Computed values

- ordered CdSe0.5Te0.5 (P4/nmm): DFT-r2SCAN density of states within about 0.2 eV of the Fermi level 0.210 states/eV per atom
- hafnium niobium tungsten nitride (HfNb2WN4) (Pmm2): r²SCAN+rVV10 density of states within about 0.2 eV of the Fermi level 0.183 states/eV per atom
- Mg2ScCu intermetallic (F-43m), on the lattice of Mg2ScPd: DFT-r2SCAN density of states within about 0.2 eV of the Fermi level 0.555 states/eV per atom, mean Fermi velocity 4.194 10⁵ m/s, Drude plasma energy (mean over directions) 3.883 eV, resistivity times mean free path, ρλ (mean over directions) 16.17 10⁻¹⁶ Ω m²
- PtAu5 (Cmmm): HISS density of states within about 0.2 eV of the Fermi level 0.212 states/eV per atom